Computed values

When Ni2In2O5 [C2/c] is calculated with r²SCAN+U, the enthalpy of formation is -1.51 eV/atom.
We ran r²SCAN+U on SrFeO(BO3) [Pnma] and found that its volume per atom is 11.7 Å3/atom.
When Ba$_2$GaSi$_2$O$_7$Cl [P4bm, No. 100] is calculated with HSE06 hybrid DFT, the calculated E$_g$ (direct) is 6.11 eV, the ρ is 4.65 g/cm^3 and the energy above the convex hull of competing phases is 52 meV/atom.
When intermetallic FeBi [C2/m, No. 12] is calculated with r²SCAN+rVV10, the ρ is 9.46 g/cm^3, the energy above the convex hull of competing phases is 84 meV/atom, the cohesive energy E$_c$ is 3.65 eV/atom and the DOS(E$_F$) is 0.51 per eV per atom.
When Cr6PdGa4 [I4/mmm] (double counting: fixed, bands: pbesol, kelvin: 600) is calculated with PBEsol+DMFT at 600 K with a fixed double counting, the smaller of the magnetic-ion shares of the valence and conduction band edge states in DMFT, taken as 0 when no gap exists or a wide band sets it is 0.00 %.
When the Rb3AsTeSeS2 (001) surface [Pnma] is calculated with r2SCAN meta-GGA, the E$_{surf}$ is 0.19 J/m2.
We ran r²SCAN+rVV10 on AlSbO$_3$S [P$\bar{1}$, No. 2] and found that its volume per atom is 16.1 Å3/atom.
We ran r2SCAN meta-GGA on barium hydride (Ba$_3$H$_4$) [P6$_3$/mcm, No. 193] and found that its enthalpy of formation is -0.50 eV/atom.
We ran r²SCAN+U on Li$_3$Cu$_3$MgNiO$_8$ [R$\bar{3}$m, No. 166] and found that its ρ is 5.01 g/cm^3.
We ran r²SCAN+rVV10 on iron tantalum silicide (Fe$_2$TaSi) [Fm$\bar{3}$m, No. 225] and found that its net magnetization is 0.00 μB per atom.
We ran r²SCAN+U on NiAl$_2$O$_3$(O$_2$) [C2/c, No. 15] and found that its enthalpy of formation is -2.33 eV/atom.
We ran r2SCAN meta-GGA on CuGa$_2$PN$_4$ [I$\bar{4}$2m, No. 121] and found that its volume per atom is 10.4 Å3/atom.